An O atom (bonded to 2 In, 1 Ga and 1 Zn; 3.60 Å from the defect) at an O vacancy (charge 0; the missing O was bonded to 2 In, 1 Ga and 1 Zn; nearest metals Ga at 1.5 Å, Zn at 1.8 Å, In at 2.0 Å, In at 2.5 Å and Zn at 3.3 Å) in amorphous phase of InGaZnO4 (3 K/ps quench) was studied in LAK on r2SCAN geometries (remark: such values missed their lab check; a learned potential made the glass), where its nuclear quadrupole coupling constant C_Q of ¹⁷O equals 2.89 MHz.